First-principles data

compound & space group & system & method & remark & result \\
\hline
Zr6ZnGa & Pm-3 & (312) surface & r2SCAN & - & work function 3.48 eV \\
ZnGaPS & R3m, rhombohedral & - & r²SCAN+rVV10 & - & bulk modulus 85 GPa \\
MnNiP₂ (manganese nickel phosphide) & Pmc2₁, orthorhombic & - & r2SCAN & - & volume 12.1 Å³ per atom \\
Cs₂V₅O₁₃ (cesium vanadium oxide) & I4mm, tetragonal & (001) surface plane & r²SCAN+U & may be polar & surface energy 0.36 J/m² \\